DFT results

Formula, Case, Method, Remark, Fermi level above the amorphous InGaZnO4 VBM at which charge states +2 and +1 have equal formation energy [eV]
"V_O with NH added, near the amorphous Al2O3/amorphous InGaZnO4 interface", 6.4 Å into the amorphous InGaZnO4 from interface 1, r2SCAN, one site in one model; a metastable level in HSE06; the glass itself may hold the carrier; the passivant doesn't stay bonded at the defect; the same calculation in HSE06 missed its lab check, 1.06
V_O near the a-SiO2/a-InGaZnO4 interface, "1.5 Å into the amorphous SiO2 from interface 2, at a site bonded to 2 Si", TASK, one site in one model; one charge is only metastable; includes a wider rearrangement of the stack; not converged with the cell's size; the same calculation in HSE06 missed its lab check, 3.95